Q: What does r²SCAN give for BaTiO3 in C2221?
A: The density ρ is 5.81 g/cm³.
In experiments on BaTiO3 (phase not stated), the density is 5.9 g/cm³ (described as isotropic).